Simulation summary

We ran r2SCAN+SOC on W4Mo3 in C2/m and found that its density of states within about 0.2 eV of the Fermi energy is 0.447 states/eV per atom.